With r2SCAN+rVV10, we obtain for monoclinic KTlPbO2 (C2/m) a Pb–O nearest-neighbor distance of 2.16 angstrom, a Tl–O nearest-neighbor distance of 2.43 angstrom and a K–O nearest-neighbor distance of 2.57 angstrom.